DFT results

Ni5Sn in Cmmm was studied in r2SCAN, where its log moment slope with log volume equals 2.11 and its hydrostatic bulk modulus equals 189 GPa.
Within r2SCAN+U, CrRhAsO6 in P-31c is found to have a log moment slope with log volume of 0.52 and a hydrostatic bulk modulus of 229 GPa.
Within r2SCAN, CoRh2Te4 in C2/m, #12 is found to have a log moment slope with log volume of 1.05 and a hydrostatic bulk modulus of 67.6 GPa.
VCoRhIr in Pmmm was studied in r2SCAN, where its log moment slope with log volume equals 2.62 and its hydrostatic bulk modulus equals 260 GPa.
Within r2SCAN, Mg2MoB6 in P6/mmm is found to have a log moment slope with log volume of 3.79 and a hydrostatic bulk modulus of 195 GPa.
Within r2SCAN, GdAl in Cmcm is found to have a log moment slope with log volume of 0.12 and a hydrostatic bulk modulus of 63.3 GPa.
La4Re6O19 in I23, #197 was studied in r2SCAN, where its log moment slope with log volume equals 3.64 and its hydrostatic bulk modulus equals 133 GPa.
Sc3N2 in R-3m, #166 was studied in r2SCAN, where its log moment slope with log volume equals 0.19 and its hydrostatic bulk modulus equals 120 GPa.
Hf2MoCr3 in R-3m, #166 was studied in r2SCAN, where its log moment slope with log volume equals 9.59 and its hydrostatic bulk modulus equals 101 GPa.
Within r2SCAN, Yb2ZnOsO6 in C2/m, #12 is found to have a log moment slope with log volume of 0.12 and a hydrostatic bulk modulus of 158 GPa.
Within r2SCAN, BaMnIrAs2 in I-4m2, #119 is found to have a log moment slope with log volume of 0.49 and a hydrostatic bulk modulus of 73.0 GPa.
Within r2SCAN, Mg2CoGe2 in C2/m is found to have a log moment slope with log volume of 9.11 and a hydrostatic bulk modulus of 79.8 GPa.
ZrTaV4 in F-43m, #216 was studied in r2SCAN, where its log moment slope with log volume equals 7.15 and its hydrostatic bulk modulus equals 158 GPa.
Within r2SCAN, Mn2GaS4 in Fd-3m, #227 is found to have a log moment slope with log volume of 0.20 and a hydrostatic bulk modulus of 85.2 GPa.
Within r2SCAN, MgFeAl4 in Pmma, #51 is found to have a log moment slope with log volume of 2.11 and a hydrostatic bulk modulus of 73.4 GPa.
Within r2SCAN, Y2CoRuSi2 in P-4m2, #115 is found to have a log moment slope with log volume of 2.62 and a hydrostatic bulk modulus of 105 GPa.
Within r2SCAN, CuCo5Se8 in F-43m, #216 is found to have a log moment slope with log volume of 1.64 and a hydrostatic bulk modulus of 96.4 GPa.
HfNb2Fe in Cmcm was studied in r2SCAN, where its log moment slope with log volume equals 5.45 and its hydrostatic bulk modulus equals 153 GPa.
Within r2SCAN+rVV10, TaTe2 in R3m, #160 is found to have a log moment slope with log volume of 1.51 and a hydrostatic bulk modulus of 29.5 GPa.
Within r2SCAN, Fe3CoGa in Cm, #8 is found to have a log moment slope with log volume of 0.57 and a hydrostatic bulk modulus of 167 GPa.
Cr3N2 in R-3c, #167 was studied in r2SCAN, where its log moment slope with log volume equals 1.61 and its hydrostatic bulk modulus equals 181 GPa.
Sc6FeSn2 in P-62m, #189 was studied in r2SCAN, where its log moment slope with log volume equals 0.93 and its hydrostatic bulk modulus equals 71.9 GPa.
Within r2SCAN, V2Co3Ni3 in Pmmm, #47 is found to have a log moment slope with log volume of 3.70 and a hydrostatic bulk modulus of 198 GPa.
Within r2SCAN, LaCoGa2 in Cmmm is found to have a log moment slope with log volume of 1.59 and a hydrostatic bulk modulus of 83.9 GPa.